Simulation summary

crystal & symmetry & functional & result \\
\hline
Na$_{2}$KAt$_{3}$ & #164 & TM & atomic volume 39 Å^3/atom \\
NiAgAl$_{2}$ & #225 & HSE06 hybrid DFT & elastic tensor component C$_{44}$ 74.72 GPa; Poisson's ratio from the Hill-averaged bulk and shear moduli 0.354; isotropic aggregate V$_{P}$ 5.433 km s⁻¹; transverse wave speed c$_{T}$ in a polycrystalline solid 2.580 km s⁻¹; Θ$_{D}$ (elastic) 359.3 K \\